First-principles data

indium zinc oxide (amorphous, 1 In per 5 Zn), O atom (bonded to 1 In and 3 Zn; 3.51 Å from the defect) at an O vacancy holding one H (charge +1; as H on metal; the missing O was bonded to 2 In and 1 Zn; nearest metals Zn at 2.0 Å, In at 2.1 Å, In at 2.5 Å, Zn at 2.8 Å and Zn at 3.2 Å) by HSE06 on r²SCAN geometries (remark: such values missed their lab check; a learned potential made the glass) → C_Q (e²qQ/h) of ¹⁷O -2.53 MHz
amorphous indium gallium zinc oxide with an atomic ratio of In:Ga:Zn = 1:2:1, In atom (bonded to 6 O at 2.11 to 2.32 Å), defect-free, melt-quenched sample 6 by LAK on r²SCAN geometries (remark: such values missed their lab check, which had only other elements; a learned potential made the glass) → nuclear quadrupole interaction constant C_Q(¹¹⁵In) -209 MHz